Computed values

According to r2SCAN+rVV10, amorphous As30Ge20Te39S11 (remark: a learned potential made the glass) has a mass density of 4.846 g/cc, a Young's modulus (Y) of 20.112 GPa, a ⟨CN⟩ of 2.710, a mean bond length ⟨d⟩ of 2.541 Å and an energy of formation from the elements of 0.033 eV/atom.

At the r2SCAN+rVV10 level, amorphous Sb18Ga8Te74 (remark: a learned potential made the glass) shows a mass density of 5.748 g/cc, a Young's modulus (Y) of 21.262 GPa, a ⟨CN⟩ of 2.653, a mean bond length ⟨d⟩ of 2.829 Å and an energy of formation from the elements of -0.022 eV/atom.

At the r2SCAN+rVV10 level, amorphous In38Zn37Al25 oxide (remark: a learned potential made the glass) shows a mass density of 5.438 g/cc, a Young's modulus (Y) of 107.383 GPa, a mean coordination of the cations of 4.707, a mean bond length ⟨d⟩ of 2.012 Å and an energy of formation from the elements of -2.079 eV/atom.

At the r2SCAN meta-GGA level, Fe-Co-P metallic glass (12 at.% Co and 10 at.% P, balance Fe) (remark: a learned potential made the glass; some cells are partly ordered) shows a mass density of 7.49 g/cc.